Within DFT (r2SCAN), AlPSeS3 [P1] is found to have a hole mass (at 13° from [1−11]) of 0.94 m_e, a hole mass (at 16° from [1−1−1]) of 1.5 m_e and a hole mass (at 23° from [111]) of 2.3 m_e.
Within r²SCAN+rVV10, monoclinic Cs2Ag3Br5 [C2/m] is found to have an electron mass (along b) of 0.33 m_e, an electron mass (at 16° from the normal to the bc plane) of 0.38 m_e and an electron mass (at 16° from c) of 0.43 m_e.
Within DFT (r2SCAN), monoclinic SrTeSe2 [Pm] is found to have a r2SCAN gap without the coupling of 0.95 eV.
K3Y2US6 [C2/m] was studied in r²SCAN+rVV10, where its sizes of spin moments (with spin-orbit coupling, U) equals 2.45 μB and its net spin moment (with spin-orbit coupling) equals 2.88 μB per formula unit.
Within DFT (r2SCAN), orthorhombic Ba3Ag9In2 [Immm] is found to have a field gradient Vzz (In) of 4.50 ×10²¹ V/m², a field gradient's asymmetry (In) of 0.32, a quadrupole coupling size (In) of 84.0 MHz and a highest NQR line (In) of 13.9 MHz.
monoclinic Li5WO5 [C2/m] was studied in r²SCAN+U shifted to the HSE06 gap, where its refractive index at 589 nm (at 30° from a) equals 1.96, its refractive index at 589 nm (at 50° from c) equals 2.07 and its refractive index at 589 nm (along b) equals 2.25.
KAgPuCl6 [P-31c] was studied in r²SCAN+rVV10, where its distance to the next valence band of its spin equals 0.00 eV.
Within r²SCAN+rVV10, C9H10NO9Tb [P-1] is found to have an electrons per atom (filled shells, C 2p) of 2.4, a band centre from the valence band top (filled shells, C 2p) of -5.45 eV, an electrons per atom (filled shells, O 2p) of 4.7 and a band centre from the valence band top (filled shells, O 2p) of -3.89 eV.
orthorhombic PtSbS [Pca2_1] was studied in DFT (r2SCAN), where its electrons per atom (filled shells, S 3p) equals 4.5 and its band centre from the Fermi level (filled shells, S 3p) equals -4.20 eV.
Within DFT (r2SCAN), hexagonal TiSe [P-6m2] is found to have an absorption of a small sphere in water (400 to 700 nm) of 15 μm²/μm³ and an absorption of a small sphere in water (700 to 1350 nm) of 4.4 μm²/μm³.
Within r²SCAN+U+rVV10, monoclinic TlPuTiCl6 [C2/c] is found to have a formation energy of -1.92 eV/atom.
Within DFT (r2SCAN), rhombohedral La2Zn17 [R-3m] (remark: metallic, and in good metals electrons carry most of the heat) is found to have an electronic thermal conductivity by Wiedemann Franz at 300 K of 36 W/(m K), a bulk over shear modulus of 1.47, a longitudinal sound speed of 4.73 km/s, a transverse sound speed of 2.83 km/s, a mean sound speed of 3.13 km/s, a Debye temperature of 368 K and a minimum lattice thermal conductivity of 0.90 W/(m K).